{"formula": "MoVC", "sg": "P21/m", "xc": "PET-OMat-S (machine-learned potential)", "ΔHf [eV/atom]": -0.34}
{"formula": "ZrNb₂ReS₈", "sg": "P3m1", "xc": "LDA", "remark": "doubtful", "ΔHf [eV/atom]": -1.09}
{"formula": "In₄Ga₂As₃PSb₂", "sg": "P1", "xc": "PET-OMAD-S (machine-learned potential)", "ΔHf [eV/atom]": -0.17}
{"formula": "CaMgSi₂P₄", "sg": "I4̄", "xc": "PET-OMat-S (machine-learned potential)", "ΔHf [eV/atom]": -0.51}
{"formula": "TaNbRu", "sg": "Fmmm", "xc": "r²SCAN+rVV10", "ΔHf [eV/atom]": -0.10}
{"formula": "IrRh4Al5", "sg": "P4/m", "xc": "MACE-MPA-0 (machine-learned potential)", "ΔHf [eV/atom]": -1.08}
{"formula": "Sc₃Ir₂Cu", "sg": "Cmmm", "xc": "r²SCAN+rVV10", "ΔHf [eV/atom]": -0.85}
{"formula": "Ti₂HfMoC₄", "sg": "P2/m", "xc": "r²SCAN-L", "remark": "doubtful: it includes the strain energy of another functional's geometry", "ΔHf [eV/atom]": -0.78}
{"formula": "CaZrP2", "sg": "R-3m", "xc": "PBEsol", "ΔHf [eV/atom]": -1.32}
{"formula": "Cd₆Si₂N", "sg": "Fm3̄m", "xc": "r²SCAN-L", "ΔHf [eV/atom]": 0.43}
{"formula": "WPtAg", "sg": "P4/nmm", "xc": "MACE-MPA-0 (machine-learned potential)", "ΔHf [eV/atom]": -0.11}
{"formula": "PdAuO2", "sg": "R-3m", "xc": "SevenNet-0 (machine-learned potential)", "ΔHf [eV/atom]": 0.04}
{"formula": "CdSn₂O₅", "sg": "Cmcm", "xc": "SevenNet-l3i5 (machine-learned potential)", "ΔHf [eV/atom]": -1.45}
{"formula": "LaAuO₃", "sg": "P2₁/m", "xc": "r²SCAN+D3(BJ)", "remark": "doubtful: it includes the strain energy of another functional's geometry", "ΔHf [eV/atom]": -2.08}
{"formula": "Sc2Si3", "sg": "Imm2", "xc": "MACE-MPA-0 (machine-learned potential)", "ΔHf [eV/atom]": -0.55}
{"formula": "SnCd4S2Te3", "sg": "R3m", "xc": "r2SCAN", "ΔHf [eV/atom]": -0.49}
{"formula": "MgYAgAu", "sg": "I4/mmm", "xc": "PET-OMAD-S (machine-learned potential)", "ΔHf [eV/atom]": -0.52}
{"formula": "Y₆Hg₂AlIn₃", "sg": "I4mm", "xc": "AM05", "remark": "doubtful: it includes the strain energy of another functional's geometry", "ΔHf [eV/atom]": -0.53}
{"formula": "WVC₂", "sg": "P6̄", "xc": "PET-OMat-S (machine-learned potential)", "ΔHf [eV/atom]": 0.04}
{"formula": "Nb₃Mo₂WRu₃Ni₃", "sg": "P1̄", "xc": "LDA", "remark": "doubtful: it includes the strain energy of another functional's geometry", "ΔHf [eV/atom]": -0.09}
{"formula": "AuGaSSe", "sg": "R3m", "xc": "HSE06+D3(BJ)", "ΔHf [eV/atom]": -0.05}
{"formula": "YInS₃", "sg": "Cmc2₁", "xc": "r²SCAN+D3(BJ)-ATM+SOC", "ΔHf [eV/atom]": -1.63}
{"formula": "CaO₄", "sg": "P2/m", "xc": "rVV10", "ΔHf [eV/atom]": -1.18}
{"formula": "Hf₂TiRh₉", "sg": "P3̄m1", "xc": "HSE06", "ΔHf [eV/atom]": -0.87}
{"formula": "Ba3Sr", "sg": "P-6m2", "xc": "SevenNet-0 (machine-learned potential)", "ΔHf [eV/atom]": -0.04}
{"formula": "MgCd4Se2Te3", "sg": "R3m", "xc": "AM05", "ΔHf [eV/atom]": -0.54}
{"formula": "Li₂LaAlO₄", "sg": "I4̄2m", "xc": "r2SCAN", "ΔHf [eV/atom]": -2.99}
{"formula": "SnSi₄GeC₄", "sg": "Cm", "xc": "r2SCAN", "ΔHf [eV/atom]": 0.15}
{"formula": "Rh₃Ru", "sg": "Pm3̄m", "xc": "PET-OMat-S (machine-learned potential)", "ΔHf [eV/atom]": 0.04}
{"formula": "zircon ScVO₄", "xc": "r²SCAN+D3(BJ)-ATM", "ΔHf [eV/atom]": -3.16}
{"formula": "Cs₂KMoBr₃F₃", "sg": "Fmm2", "xc": "PBEsol", "ΔHf [eV/atom]": -1.98}
{"formula": "Sr₄BiTe₂Br", "sg": "I4/mmm", "xc": "r2SCAN", "ΔHf [eV/atom]": -1.86}